When In₂MnBiS₆ (P2₁/m) is calculated with r2SCAN+rVV10, the bulk over shear modulus is 2.02, the longitudinal sound speed is 3.59 km/s, the transverse sound speed is 1.96 km/s, the mean sound speed is 2.19 km/s, the Debye temperature is 225 K and the minimum lattice thermal conductivity is 0.50 W/(m K). We ran DFT-r2SCAN on LaRhGeSi2 (I4mm) (remark: metallic, and in good metals electrons carry most of the heat) and found that its bulk over shear modulus is 1.91, its longitudinal sound speed is 5.45 km/s, its transverse sound speed is 3.03 km/s, its mean sound speed is 3.37 km/s, its Debye temperature is 379 K and its minimum lattice thermal conductivity is 0.91 W/(m K). We ran DFT-r2SCAN on Ga₂RhFe (P4/mmm) (remark: metallic, and in good metals electrons carry most of the heat) and found that its bulk over shear modulus is 2.20, its longitudinal sound speed is 5.21 km/s, its transverse sound speed is 2.77 km/s, its mean sound speed is 3.10 km/s, its Debye temperature is 390 K and its minimum lattice thermal conductivity is 1.1 W/(m K). When SnBiSe₃ (P2₁/m) is calculated with r2SCAN+rVV10 (remark: metallic, and in good metals electrons carry most of the heat), the bulk over shear modulus is 2.62, the longitudinal sound speed is 2.89 km/s, the transverse sound speed is 1.46 km/s, the mean sound speed is 1.63 km/s, the Debye temperature is 159 K and the minimum lattice thermal conductivity is 0.35 W/(m K). When C28H28CuN14 (P-1) is calculated with r2SCAN+rVV10, the bulk over shear modulus is 2.48, the longitudinal sound speed is 3.99 km/s, the transverse sound speed is 2.05 km/s, the mean sound speed is 2.29 km/s, the Debye temperature is 324 K and the minimum lattice thermal conductivity is 1.0 W/(m K). When Al₃Ag₄ (Immm) is calculated with DFT-r2SCAN (remark: metallic, and in good metals electrons carry most of the heat), the bulk over shear modulus is 2.80, the longitudinal sound speed is 4.59 km/s, the transverse sound speed is 2.26 km/s, the mean sound speed is 2.53 km/s, the Debye temperature is 297 K and the minimum lattice thermal conductivity is 0.79 W/(m K). When BiSnSr₂P (P2₁/m) is calculated with r2SCAN+rVV10, the bulk over shear modulus is 2.58, the longitudinal sound speed is 3.16 km/s, the transverse sound speed is 1.60 km/s, the mean sound speed is 1.79 km/s, the Debye temperature is 165 K and the minimum lattice thermal conductivity is 0.34 W/(m K). We ran DFT-r2SCAN on EuIrSi3 (I4mm) (remark: metallic, and in good metals electrons carry most of the heat) and found that its bulk over shear modulus is 1.86, its longitudinal sound speed is 5.09 km/s, its transverse sound speed is 2.85 km/s, its mean sound speed is 3.17 km/s, its Debye temperature is 362 K and its minimum lattice thermal conductivity is 0.89 W/(m K). We ran r2SCAN+rVV10 on Bi₄Au₂Pd (C2/m) (remark: metallic, and in good metals electrons carry most of the heat) and found that its bulk over shear modulus is 3.97, its longitudinal sound speed is 2.91 km/s, its transverse sound speed is 1.26 km/s, its mean sound speed is 1.43 km/s, its Debye temperature is 144 K and its minimum lattice thermal conductivity is 0.35 W/(m K). When InZnRhTi (F-43m) is calculated with DFT-r2SCAN (remark: metallic, and in good metals electrons carry most of the heat), the bulk over shear modulus is 7.69, the longitudinal sound speed is 4.50 km/s, the transverse sound speed is 1.50 km/s, the mean sound speed is 1.70 km/s, the Debye temperature is 202 K and the minimum lattice thermal conductivity is 0.66 W/(m K). When C₁₂H₁₂N₄O₄Zn (P-1) is calculated with r2SCAN+rVV10, the bulk over shear modulus is 3.20, the longitudinal sound speed is 3.30 km/s, the transverse sound speed is 1.55 km/s, the mean sound speed is 1.74 km/s, the Debye temperature is 242 K and the minimum lattice thermal conductivity is 0.77 W/(m K). We ran r2SCAN+rVV10 on C₉H₁₁NO₆S (P-1) and found that its bulk over shear modulus is 2.63, its longitudinal sound speed is 3.72 km/s, its transverse sound speed is 1.87 km/s, its mean sound speed is 2.10 km/s, its Debye temperature is 300 K and its minimum lattice thermal conductivity is 0.96 W/(m K).